Simulation summary

Task: estimate the GGA-PBEsol result for the point defect P_O (next to 1 Cu and 3 Ga) in InCuGa2O4 (indium copper gallium oxide) in P-6m2 (1-in-16 replacement) (remark: doubtful).
Answer: net spin moment of the cell 0.375 μB and largest spin moment on one atom 0.059 μB

Task: estimate the GGA-PBEsol result for a neutral Li interstitial in Hf3ZrO8 in Pmm2 (24-atom cell) (remark: doubtful).
Answer: net spin moment of the cell 0.083 μB and largest spin moment on one atom 0.047 μB

Q: What does HSEsol give for the point defect Pb_Al (next to 1 Al and 3 Te) in a sheet of ordered AlTe0.5Se0.5 (1-in-18 replacement) (remark: doubtful)?
A: The net spin moment of the cell is 1 μB.

Task: estimate the PBE+D3(BJ) result for the point defect Mg_In in ordered InGa0.5Al0.5O3 in P-6m2 (16.7% Mg doping) (remark: doubtful).
Answer: net spin moment of the cell 0.009 μB and largest spin moment on one atom 0.003 μB

Q: What does GGA-PBE give for the point defect v_In^0 (site 3 of 5) in ordered InP0.6As0.4 in Cm (supercell of 30 atoms)?
A: The net spin moment of the cell is 0.991 μB and the largest spin moment on one atom is 0.104 μB.

Task: estimate the GGA-PBEsol result for a neutral Li interstitial in M'-YTaO4 in P2/c (24-atom cell) (remark: doubtful: the moment doesn't fit the electron count, so bands are partly filled on this k-mesh).
Answer: net spin moment of the cell 0.647 μB and largest spin moment on one atom 0.183 μB

Q: What does r²SCAN give for the point defect Ga_Zn (site 4 of 5) in 15R-ZnS (1-in-20 replacement) (remark: doubtful: the moment doesn't fit the electron count, so bands are partly filled on this k-mesh)?
A: The net spin moment of the cell is 0.778 μB and the largest spin moment on one atom is 0.181 μB.

Task: estimate the GGA-PBEsol result for the point defect v_Fe^0 in NbFeSb (niobium iron antimonide) in F-43m (supercell of 24 atoms) (remark: doubtful: the moment doesn't fit the electron count, so bands are partly filled on this k-mesh).
Answer: net spin moment of the cell 1.777 μB and largest spin moment on one atom 0.145 μB

Task: estimate the GGA-PBE result for a neutral Ga vacancy (6-fold site) in GaAlO3 in Cm (30-atom cell).
Answer: net spin moment of the cell 2.998 μB and largest spin moment on one atom 0.420 μB

Q: What does TPSS give for the point defect v_N^0 (next to 4 Si) in ordered Ge0.5Si2.5N4 in R-3m (supercell of 28 atoms)?
A: The net spin moment of the cell is 0.920 μB and the largest spin moment on one atom is 0.181 μB.

Q: What does PBE+D3 give for the point defect v_P^0 in zincblende GaP (supercell of 32 atoms) (remark: doubtful)?
A: The net spin moment of the cell is 0.000 μB and the largest spin moment on one atom is 0.000 μB.

Q: What does GGA-PBEsol give for the point defect v_Ga^0 in spinel CdGa2O4 (supercell of 28 atoms)?
A: The net spin moment of the cell is 2.999 μB and the largest spin moment on one atom is 0.358 μB.